DFT results

Within rev-vdW-DF2, CO adsorbed on O-precovered Rh(211) with 7.5 O atoms per nm² (lateral cell area: 1.07 nm²) is found to have a nearest surface Rh distance from adsorbate C of 1.97 angstrom and an internal C-O bond length of the adsorbate of 1.17 angstrom.